First-principles data

Task: estimate the DFT-LDA result for perovskite BaTiO3 with 1 Mg for Ti and 2 Ta for Ti in 8 formula units (lowest arrangement found, stress-free, space group Cm, pseudocubic axes a ≤ b ≤ c) (remark: not checked against measurements; the cell is polar, so this may be a frozen ferroelectric's response; includes local shifts around the defects).
Answer: ionic polarization from formal charges 11.2 μC/cm²

Q: What does HSE06 + one-dimensional multiphonon theory give for substitutional Ir on the Al site in sapphire (Al$_{2}$O$_{3}$) (total spin moment of 3 μB in the +3 charge state and 2 μB in the +2 charge state) (remark: the repulsion is overstated; such values missed their lab check badly, and real capture can be far faster)?
A: The direct multiphonon capture cross-section at 300 K (hole capture at charge +2) is 2.7e-23 cm², the direct multiphonon capture cross-section at 450 K (hole capture at charge +2) is 2.8e-22 cm², the direct multiphonon capture coefficient at 300 K (hole capture at charge +2) is 2.1e-16 cm³/s and the activation energy of the capture cross-section near 300 K (hole capture at charge +2) is 0.15 eV.

Q: What does HSE06 hybrid DFT give for Rh on Hf's site in monoclinic HfO2 (space group P21/c) (in its lowest form at each charge) (remark: the spin is unsure; the supercell may bias an open shell's anisotropy; not checked against measurements)?
A: The lowest principal value of the elastic dipole (positive if it expands the crystal) (charge +1, Fermi level at the valence band top) is -13.1 eV, the middle principal value of the elastic dipole (positive if it expands the crystal) (charge +1, Fermi level at the valence band top) is -2.7 eV and the highest principal value of the elastic dipole (positive if it expands the crystal) (charge +1, Fermi level at the valence band top) is 6.5 eV.

Task: estimate the r2SCAN meta-GGA result for a hexagonal TaN(11$\bar{2}$0) slab (space group P$\bar{6}$m2, #187) (WC-type structure, 16.1 Å slab, relaxed in the 1×1 cell, cut between atomic planes 1.47 Å apart, with Ta and N outermost on both sides, for the Ta atom 1.35 Å below the outermost atom) (remark: r2SCAN probably overstates the clean faces' magnetism).
Answer: outward displacement from the bulk site 0.03 Å, lateral displacement from the bulk site 0.01 Å, Bader charge 1.83 e, shortest Ta-N distance 2.158 Å and atomic magnetic moment 0.08 μB